Computed values

When glassy S0.46Te0.29Ge0.2Sb0.05 is calculated with r²SCAN+rVV10 (remark: a learned potential made the glass), the density is 3.938 g/cc, the E is 17.2 GPa, the mean coordination number ⟨r⟩ is 2.49, the mean bond length ⟨d⟩ is 2.412 angstrom and the formation energy per atom is -0.146 eV/atom.
We ran r²SCAN+rVV10 on glassy Si0.5K0.3P0.12Na0.08O1.49 (remark: a learned potential made the glass) and found that its density is 2.340 g/cc, its E is 36.5 GPa, its cation coordination number (mean) is 4.91, its mean bond length ⟨d⟩ is 2.181 angstrom and its formation energy per atom is -2.73 eV/atom.
When glassy Mo0.44B0.4Co0.1W0.06 is calculated with DFT-r2SCAN (remark: a learned potential made the glass), the density is 9.306 g/cc, the mean bond length ⟨d⟩ is 2.522 angstrom and the formation energy per atom is -0.0862 eV/atom.
When glassy La0.61Nb0.39O1.89 is calculated with r²SCAN+rVV10 (remark: a learned potential made the glass), the density is 5.679 g/cc, the E is 74.1 GPa, the cation coordination number (mean) is 6.54, the mean bond length ⟨d⟩ is 2.322 angstrom and the formation energy per atom is -3.44 eV/atom.